Simulation summary

HfO2 (polar orthorhombic Pca2₁) doped with Gd on 12.5% of the cation sublattice and charge-balanced by vacancies on 3.12% of O sites, epitaxially strained to the (111) plane of the polar phase at +2% biaxial strain, in its own lowest-energy orientation, single Hf28Gd4O62 SQS by PBEsol (remark: not checked against measurements) => shortest edge of the pseudocubic cell 5.112 Å, middle edge of the pseudocubic cell 5.140 Å, longest edge of the pseudocubic cell 5.280 Å
t-HfO2:Nd (P42/nmc) with 6.25% Nd on the cation sublattice and 1.56% charge-compensating V_O on the O sublattice, epitaxially strained to the (001) plane of the polar phase at -2% biaxial strain, in its own lowest-energy orientation, single Hf30Nd2O63 SQS by LDA (remark: not checked against measurements; the tetragonal cell is distorted, and is tetragonal only on average) => shortest edge of the pseudocubic cell 4.900 Å, middle edge of the pseudocubic cell 5.101 Å, longest edge of the pseudocubic cell 5.102 Å